Calculated properties

a near-interface Ge dangling-bond defect backed by one Ge and two Si at SiO2 on relaxed Si0.75Ge0.25(001) (at a depth of 0.9 Å in the Si0.75Ge0.25 from interface 1) was studied in TASK (remark: one site in one model; the same calculation in HSE06 failed its lab check on Si and SiC), where its energy of the 0/-1 transition level relative to the valence-band edge of Si0.75Ge0.25 equals 0.33 eV.